* H/ML-MoS2 at 5.7 H per nm², removal of one surface atom as H2S(g), simulation cell with a 1.40 nm² cross-section parallel to the surface: r2SCAN+rVV10 (remark: not checked against measurements; a rebuilt layer, which a real surface needn't reach; an upper bound; its electronic state is in doubt) removal energy at the easiest site found, with any ligands taken from the surface 0.33 eV
* amorphous indium gallium zinc oxide with an atomic ratio of In:Ga:Zn = 5:1:6, Zn atom (neighbours O at 1.90, 1.98 and 2.00 Å; nearest metal Zn at 2.80 Å; 1.89 Å from the defect) with the most spin in its sphere at an O vacancy with one H 2.7 Å away (charge 0; as H on metal; the missing O was bonded to 1 In and 3 Zn; the metals nearest to the vacant site are Zn at 1.9 Å, Zn at 2.0 Å, In at 2.2 Å, Zn at 2.2 Å and Zn at 3.1 Å): LAK on r2SCAN geometries (remark: a learned potential made the glass; it may ionize in a larger cell; this form is never the stable one in HSE06) integrated s spin density within the atom's PAW sphere 0.060 electrons, α minus β p-electron population in the atom's PAW sphere 0.049 electrons, d contribution to the atomic spin moment inside the PAW sphere 0.005 electrons